When an O atom (bonded to 1 In, 1 Ga and 2 Zn; 3.56 Å from the defect) at an O vacancy (charge 0; the missing O was bonded to 1 In, 1 Ga and 2 Zn; nearest metals Ga at 1.8 Å, In at 2.3 Å, Zn at 2.5 Å, Zn at 2.5 Å and Zn at 3.2 Å) in amorphous InGaZnO4 (a-InGaZnO4) is calculated with r2SCAN (remark: not checked against measurements; a learned potential made the glass; with the core hole its sign may differ), the initial-state O 1s binding-energy shift (relative to its element's mean in the defect-free film) is -0.04 eV and the initial-state O 1s binding-energy shift (relative to the same atom without the defect) is -0.18 eV.